r2SCAN run on amorphous Ga2O3, O vacancy (charge +1; the missing O was bonded to 3 Ga; nearest metals Ga at 1.7 Å, Ga at 1.9 Å, Ga at 2.0 Å, Ga at 3.1 Å and Ga at 3.4 Å) (remark: not checked against measurements; a learned potential made the glass; this form is never the stable one in HSE06) finished: standard deviation of the whole ESR pattern from In, Ga and H hyperfine splittings = 81.0 mT, standard deviation of the whole ESR pattern from In, Ga and H hyperfine splittings (without the nucleus that adds most) = 13.9 mT, participation ratio of the spin (as a share of a cell of about 180 atoms) = 0.040
HSE06 on r2SCAN geometries run on amorphous InGaO_x (In/Ga = 1/2), O vacancy holding one H (charge 0; with one electron trapped on metals) (remark: not checked against measurements; a learned potential made the glass; such forms are almost never the stable ones; some sites may ionize in a larger cell) finished: standard deviation of the whole ESR pattern from In, Ga and H hyperfine splittings (mean over 7 sites) = 458.7 mT, standard deviation of the whole ESR pattern from In, Ga and H hyperfine splittings (lowest of 7 sites) = 153.5 mT, standard deviation of the whole ESR pattern from In, Ga and H hyperfine splittings (highest of 7 sites) = 937.1 mT, scatter (1σ) of the standard deviation of the whole ESR pattern from In, Ga and H hyperfine splittings (over 7 sites) = 345.9 mT
LAK on r2SCAN geometries run on amorphous InGaZnO4, O vacancy (charge +1; the missing O was bonded to 1 In, 1 Ga and 1 Zn; nearest metals In at 1.9 Å, Zn at 2.1 Å, Ga at 2.3 Å, In at 3.0 Å and In at 3.4 Å) (remark: not checked against measurements; a learned potential made the glass; it may ionize in a larger cell; this form is never the stable one in HSE06) finished: standard deviation of the whole ESR pattern from In, Ga and H hyperfine splittings = 351.1 mT, standard deviation of the whole ESR pattern from In, Ga and H hyperfine splittings (without the nucleus that adds most) = 19.5 mT, participation ratio of the spin (as a share of a cell of about 170 atoms) = 0.055
r2SCAN run on amorphous InGaZnO_x (In/Ga/Zn molar ratio 1/3/2), O vacancy (charge +1; the missing O was bonded to 2 Ga and 1 Zn; nearest metals Ga at 1.7 Å, Ga at 1.8 Å, Zn at 2.0 Å, Ga at 2.7 Å and Zn at 3.4 Å) (remark: not checked against measurements; a learned potential made the glass; this form is never the stable one in HSE06) finished: standard deviation of the whole ESR pattern from In, Ga and H hyperfine splittings = 65.7 mT, standard deviation of the whole ESR pattern from In, Ga and H hyperfine splittings (without the nucleus that adds most) = 9.0 mT, participation ratio of the spin (as a share of a cell of about 170 atoms) = 0.047
LAK on r2SCAN geometries run on amorphous Ga-Zn oxide (Ga:Zn = 1:1), O vacancy holding one H (charge 0; as H on metal; the missing O was bonded to 2 Ga and 1 Zn; nearest metals Zn at 1.9 Å, Ga at 1.9 Å, Ga at 2.3 Å, Zn at 3.3 Å and Ga at 3.3 Å) (remark: not checked against measurements; a learned potential made the glass; this form is never the stable one in HSE06) finished: standard deviation of the whole ESR pattern from In, Ga and H hyperfine splittings = 45.8 mT, standard deviation of the whole ESR pattern from In, Ga and H hyperfine splittings (without the nucleus that adds most) = 19.5 mT, participation ratio of the spin (as a share of a cell of about 160 atoms) = 0.053
r2SCAN run on amorphous In-Ga-Zn oxide (In:Ga:Zn = 4:2:3), interstitial H (charge 0; with a neutral H atom or a hole on O) (remark: not checked against measurements; a learned potential made the glass; such forms are almost never the stable ones; most sites ionize in HSE06) finished: standard deviation of the whole ESR pattern from In, Ga and H hyperfine splittings (mean over 4 sites) = 20.7 mT, standard deviation of the whole ESR pattern from In, Ga and H hyperfine splittings (lowest of 4 sites) = 16.9 mT, standard deviation of the whole ESR pattern from In, Ga and H hyperfine splittings (highest of 4 sites) = 25.8 mT, scatter (1σ) of the standard deviation of the whole ESR pattern from In, Ga and H hyperfine splittings (over 4 sites) = 3.7 mT
LAK on r2SCAN geometries run on amorphous In-Ga-Zn oxide (In:Ga:Zn = 5:1:6), O vacancy (charge +1; the missing O was bonded to 1 In, 1 Ga and 2 Zn; nearest metals Ga at 1.6 Å, In at 2.1 Å, Zn at 2.2 Å, Zn at 2.9 Å and Zn at 2.9 Å) (remark: not checked against measurements; a learned potential made the glass; it may ionize in a larger cell; this form is never the stable one in HSE06) finished: standard deviation of the whole ESR pattern from In, Ga and H hyperfine splittings = 134.2 mT, standard deviation of the whole ESR pattern from In, Ga and H hyperfine splittings (without the nucleus that adds most) = 31.5 mT, participation ratio of the spin (as a share of a cell of about 160 atoms) = 0.062
LAK on r2SCAN geometries run on amorphous In-Ga-Zn oxide (In:Ga:Zn = 2:1:2), O vacancy (charge +1; the missing O was bonded to 1 In, 1 Ga and 1 Zn; nearest metals Ga at 1.7 Å, Zn at 2.0 Å, In at 2.1 Å, In at 3.3 Å and Zn at 3.4 Å) (remark: not checked against measurements; a learned potential made the glass; the structure isn't a minimum in HSE06; this form is never the stable one in HSE06) finished: standard deviation of the whole ESR pattern from In, Ga and H hyperfine splittings = 48.9 mT, standard deviation of the whole ESR pattern from In, Ga and H hyperfine splittings (without the nucleus that adds most) = 14.3 mT, participation ratio of the spin (as a share of a cell of about 160 atoms) = 0.065
LAK on r2SCAN geometries run on amorphous InZnO_x (In/Zn = 1/5), O vacancy holding one H (charge 0; as H on metal; the missing O was bonded to 1 In and 2 Zn; nearest metals In at 1.7 Å, Zn at 2.2 Å, Zn at 2.5 Å, Zn at 2.6 Å and Zn at 3.1 Å) (remark: not checked against measurements; a learned potential made the glass; this form is never the stable one in HSE06) finished: standard deviation of the whole ESR pattern from In, Ga and H hyperfine splittings = 468.0 mT, standard deviation of the whole ESR pattern from In, Ga and H hyperfine splittings (without the nucleus that adds most) = 2.2 mT, participation ratio of the spin (as a share of a cell of about 150 atoms) = 0.043
HSE06 on r2SCAN geometries run on amorphous In-Zn oxide (In:Zn = 1:3), interstitial H (charge 0; as H on metal; nearest metals Zn at 1.7 Å, Zn at 1.9 Å, In at 2.1 Å, In at 2.7 Å and Zn at 3.1 Å) (remark: not checked against measurements; a learned potential made the glass; the structure isn't a minimum in HSE06; this form is never the stable one in HSE06) finished: standard deviation of the whole ESR pattern from In, Ga and H hyperfine splittings = 23.1 mT, standard deviation of the whole ESR pattern from In, Ga and H hyperfine splittings (without the nucleus that adds most) = 16.0 mT, participation ratio of the spin (as a share of a cell of about 150 atoms) = 0.050
r2SCAN run on amorphous InGaZnO_x (In/Ga/Zn molar ratio 1/1/4), O vacancy (charge +1; the missing O was bonded to 1 Ga and 3 Zn; nearest metals Ga at 1.7 Å, Zn at 1.7 Å, Zn at 2.2 Å, Zn at 2.6 Å and Zn at 2.9 Å) (remark: not checked against measurements; a learned potential made the glass; this form is never the stable one in HSE06) finished: standard deviation of the whole ESR pattern from In, Ga and H hyperfine splittings = 93.2 mT, standard deviation of the whole ESR pattern from In, Ga and H hyperfine splittings (without the nucleus that adds most) = 5.1 mT, participation ratio of the spin (as a share of a cell of about 160 atoms) = 0.042
r2SCAN run on amorphous InGaO_x (In/Ga = 1/5), interstitial H (charge 0; as H on metal; nearest metals Ga at 2.2 Å, In at 2.8 Å, Ga at 2.8 Å, Ga at 3.0 Å and Ga at 3.1 Å) (remark: not checked against measurements; a learned potential made the glass; the structure isn't a minimum in HSE06; this form is never the stable one in HSE06) finished: standard deviation of the whole ESR pattern from In, Ga and H hyperfine splittings = 24.7 mT, standard deviation of the whole ESR pattern from In, Ga and H hyperfine splittings (without the nucleus that adds most) = 9.0 mT, participation ratio of the spin (as a share of a cell of about 180 atoms) = 0.016
r2SCAN run on amorphous InGaZnO_x (In/Ga/Zn molar ratio 3/1/2), O vacancy (charge +1; the missing O was bonded to 1 In, 1 Ga and 2 Zn; nearest metals In at 1.8 Å, Zn at 2.2 Å, Zn at 2.6 Å, Ga at 3.0 Å and Ga at 3.6 Å) (remark: not checked against measurements; a learned potential made the glass; this form is never the stable one in HSE06) finished: standard deviation of the whole ESR pattern from In, Ga and H hyperfine splittings = 482.1 mT, standard deviation of the whole ESR pattern from In, Ga and H hyperfine splittings (without the nucleus that adds most) = 12.3 mT, participation ratio of the spin (as a share of a cell of about 170 atoms) = 0.037
r2SCAN run on amorphous InZnO_x (In/Zn = 5/1), O vacancy (charge +1; the missing O was bonded to 3 In; nearest metals In at 2.3 Å, In at 2.4 Å, In at 2.8 Å, In at 3.0 Å and In at 3.2 Å) (remark: not checked against measurements; a learned potential made the glass; it may ionize in a larger cell; this form is never the stable one in HSE06) finished: standard deviation of the whole ESR pattern from In, Ga and H hyperfine splittings = 414.5 mT, standard deviation of the whole ESR pattern from In, Ga and H hyperfine splittings (without the nucleus that adds most) = 40.6 mT, participation ratio of the spin (as a share of a cell of about 170 atoms) = 0.058
HSE06 on r2SCAN geometries run on amorphous GaZnO_x (Ga/Zn = 2/1), O vacancy holding one H (charge 0; with one electron trapped on metals) (remark: not checked against measurements; a learned potential made the glass; such forms are almost never the stable ones; some sites may ionize in a larger cell) finished: standard deviation of the whole ESR pattern from In, Ga and H hyperfine splittings (mean over 14 sites) = 91.6 mT, standard deviation of the whole ESR pattern from In, Ga and H hyperfine splittings (lowest of 14 sites) = 46.2 mT, standard deviation of the whole ESR pattern from In, Ga and H hyperfine splittings (highest of 14 sites) = 154.8 mT, scatter (1σ) of the standard deviation of the whole ESR pattern from In, Ga and H hyperfine splittings (over 14 sites) = 34.6 mT
LAK on r2SCAN geometries run on amorphous InZnO_x (In/Zn = 1/1), interstitial H (charge 0; as H on metal; nearest metals Zn at 1.7 Å, Zn at 1.9 Å, Zn at 2.5 Å, Zn at 3.1 Å and Zn at 3.1 Å) (remark: not checked against measurements; a learned potential made the glass; the structure isn't a minimum in HSE06; this form is never the stable one in HSE06) finished: standard deviation of the whole ESR pattern from In, Ga and H hyperfine splittings = 15.3 mT, standard deviation of the whole ESR pattern from In, Ga and H hyperfine splittings (without the nucleus that adds most) = 5.8 mT, participation ratio of the spin (as a share of a cell of about 160 atoms) = 0.048
LAK on r2SCAN geometries run on amorphous InGaZnO_x (In/Ga/Zn molar ratio 5/1/3), O vacancy (charge +1; the missing O was bonded to 1 Ga and 2 Zn; nearest metals Ga at 1.8 Å, Zn at 2.0 Å, Zn at 2.2 Å, In at 2.9 Å and Ga at 3.4 Å) (remark: not checked against measurements; a learned potential made the glass; this form is never the stable one in HSE06) finished: standard deviation of the whole ESR pattern from In, Ga and H hyperfine splittings = 37.6 mT, standard deviation of the whole ESR pattern from In, Ga and H hyperfine splittings (without the nucleus that adds most) = 7.6 mT, participation ratio of the spin (as a share of a cell of about 170 atoms) = 0.066
HSE06 on r2SCAN geometries run on amorphous In-Zn oxide (In:Zn = 1:2), interstitial H (charge 0; as H on metal; nearest metals Zn at 1.7 Å, Zn at 1.8 Å, In at 2.8 Å, Zn at 2.9 Å and Zn at 3.3 Å) (remark: not checked against measurements; a learned potential made the glass; the structure isn't a minimum in HSE06; this form is never the stable one in HSE06) finished: standard deviation of the whole ESR pattern from In, Ga and H hyperfine splittings = 14.4 mT, standard deviation of the whole ESR pattern from In, Ga and H hyperfine splittings (without the nucleus that adds most) = 9.0 mT, participation ratio of the spin (as a share of a cell of about 160 atoms) = 0.036
r2SCAN run on amorphous In-Ga-Zn oxide (In:Ga:Zn = 2:1:3), O vacancy holding one H (charge 0; with one electron trapped on metals) (remark: not checked against measurements; a learned potential made the glass; such forms are almost never the stable ones; most sites may ionize in a larger cell) finished: standard deviation of the whole ESR pattern from In, Ga and H hyperfine splittings (mean over 6 sites) = 254.7 mT, standard deviation of the whole ESR pattern from In, Ga and H hyperfine splittings (lowest of 6 sites) = 65.3 mT, standard deviation of the whole ESR pattern from In, Ga and H hyperfine splittings (highest of 6 sites) = 519.3 mT, scatter (1σ) of the standard deviation of the whole ESR pattern from In, Ga and H hyperfine splittings (over 6 sites) = 155.4 mT
r2SCAN run on amorphous In-Ga-Zn oxide (In:Ga:Zn = 1:1:2), O vacancy (charge +1; the missing O was bonded to 1 In, 1 Ga and 2 Zn; nearest metals Zn at 1.8 Å, Zn at 2.1 Å, In at 2.1 Å, Ga at 2.4 Å and Zn at 3.5 Å) (remark: not checked against measurements; a learned potential made the glass; it may ionize in a larger cell; this form is never the stable one in HSE06) finished: standard deviation of the whole ESR pattern from In, Ga and H hyperfine splittings = 30.8 mT, standard deviation of the whole ESR pattern from In, Ga and H hyperfine splittings (without the nucleus that adds most) = 17.0 mT, participation ratio of the spin (as a share of a cell of about 160 atoms) = 0.072
LAK on r2SCAN geometries run on amorphous Ga-Zn oxide (Ga:Zn = 5:1), interstitial H (charge 0; as H on metal; nearest metals Zn at 1.9 Å, Ga at 1.9 Å, Ga at 2.2 Å, Ga at 2.9 Å and Zn at 2.9 Å) (remark: not checked against measurements; a learned potential made the glass; this form is never the stable one in HSE06) finished: standard deviation of the whole ESR pattern from In, Ga and H hyperfine splittings = 19.7 mT, standard deviation of the whole ESR pattern from In, Ga and H hyperfine splittings (without the nucleus that adds most) = 4.5 mT, participation ratio of the spin (as a share of a cell of about 170 atoms) = 0.031
LAK on r2SCAN geometries run on amorphous InGaO_x (In/Ga = 2/1), O vacancy (charge +1) (remark: not checked against measurements; a learned potential made the glass; such forms are almost never the stable ones; most sites may ionize in a larger cell; some sites aren't minima in HSE06) finished: standard deviation of the whole ESR pattern from In, Ga and H hyperfine splittings (mean over 15 sites) = 202.1 mT, standard deviation of the whole ESR pattern from In, Ga and H hyperfine splittings (lowest of 15 sites) = 66.5 mT, standard deviation of the whole ESR pattern from In, Ga and H hyperfine splittings (highest of 15 sites) = 437.5 mT, scatter (1σ) of the standard deviation of the whole ESR pattern from In, Ga and H hyperfine splittings (over 15 sites) = 113.1 mT
HSE06 on r2SCAN geometries run on amorphous InGaZnO_x (In/Ga/Zn molar ratio 2/3/1), O vacancy holding one H (charge 0; as H on metal; the missing O was bonded to 1 In, 1 Ga and 1 Zn; nearest metals In at 1.9 Å, Zn at 2.1 Å, Ga at 2.3 Å, In at 3.3 Å and In at 3.4 Å) (remark: not checked against measurements; a learned potential made the glass; it may ionize in a larger cell; this form is never the stable one in HSE06) finished: standard deviation of the whole ESR pattern from In, Ga and H hyperfine splittings = 142.5 mT, standard deviation of the whole ESR pattern from In, Ga and H hyperfine splittings (without the nucleus that adds most) = 35.8 mT, participation ratio of the spin (as a share of a cell of about 170 atoms) = 0.021
HSE06 on r2SCAN geometries run on amorphous InGaZnO_x (In/Ga/Zn molar ratio 3/2/1), O vacancy (charge +1; the missing O was bonded to 1 In, 1 Ga and 1 Zn; nearest metals Zn at 2.1 Å, In at 2.4 Å, Ga at 2.4 Å, Ga at 2.6 Å and Zn at 3.2 Å) (remark: not checked against measurements; a learned potential made the glass; this form is never the stable one in HSE06) finished: standard deviation of the whole ESR pattern from In, Ga and H hyperfine splittings = 141.8 mT, standard deviation of the whole ESR pattern from In, Ga and H hyperfine splittings (without the nucleus that adds most) = 49.7 mT, participation ratio of the spin (as a share of a cell of about 170 atoms) = 0.045